[r2SCAN meta-GGA] SrAcTl2 in Amm2: net magnetic moment = 0.00 μB per atom
[r2SCAN+rVV10] ZnGaSbTe in R3m: net magnetic moment = 0.00 μB per atom
[r2SCAN meta-GGA] potassium vanadium oxide (KVO3) in Pbcm: net magnetic moment = 0.00 μB per atom
[r2SCAN meta-GGA] ordered Cs0.5Rb0.5H in P4/mmm: net magnetic moment = 0.00 μB per atom
[r2SCAN meta-GGA] niobium ruthenium carbide (NbRu3C) in Pm-3m: net magnetic moment = 0.00 μB per atom
[DFT (PBEsol)] rhenium beryllium boride (ReBe2B) in P-3m1: net magnetic moment = 0.00 μB per atom
[r2SCAN+rVV10] intermetallic LiBaBi in P63/mmc: net magnetic moment = 0.00 μB per atom
[r2SCAN meta-GGA] ordered Hf0.5Zr0.5S in P63/mmc: net magnetic moment = 0.00 μB per atom